Calculated properties

r²SCAN+rVV10 gives AlGaNP (P3m1) a lowest optical phonon at the zone centre (negative if imaginary) of 116.8 cm⁻¹. r²SCAN predicts that purple plague (gold dialuminide) (Fm-3m) (uniaxial ε_[111] = +1%, ε_⊥ = 0) has a lowest optical phonon at the zone centre (negative if imaginary) of 223.5 cm⁻¹. GFN1-xTB (tight binding) gives B1 indium mononitride ((001) biaxial strain, ε_∥ = -2.25%, ε_⊥ = 0) a lowest optical phonon at the zone centre (negative if imaginary) of 236.6 cm⁻¹. Tersoff (force field) predicts that wurtzite SiGe (P6_3mc) (-4.5% [11-20] uniaxial strain) has a lowest optical phonon at the zone centre (negative if imaginary) of 126.2 cm⁻¹. PBEsol+U gives Zn2SeTe (P3m1) a lowest optical phonon at the zone centre (negative if imaginary) of 44.18 cm⁻¹. PBEsol predicts that KYF4 (potassium yttrium tetrafluoride) (R-3m) has a lowest optical phonon at the zone centre (negative if imaginary) of 90.06 cm⁻¹, a mean electronic relative permittivity of 2.237, a long-wavelength refractive index (mean over directions) of 1.496 and a birefringence (extraordinary less ordinary index) of 0.007. PBE gives Ga3InSb4 (R3m) (under 8 GPa) a lowest optical phonon at the zone centre (negative if imaginary) of 14.15 cm⁻¹. PBE predicts that Ti3GaN4 (Pm-3m) has a lowest optical phonon at the zone centre (negative if imaginary) of 162.5 cm⁻¹.